Simulation summary

| formula | symmetry | theory | result |
|---|---|---|---|
| intermetallic MgZr3 | Cmcm | GAM | density of electronic states g(E) within roughly 0.2 eV on either side of the Fermi level 1.072 states/eV per atom |
| intermetallic NbMo | Imma | optB88-vdW | density of electronic states g(E) within roughly 0.2 eV on either side of the Fermi level 0.610 states/eV per atom; avg. Fermi velocity vF 6.713 10⁵ m/s |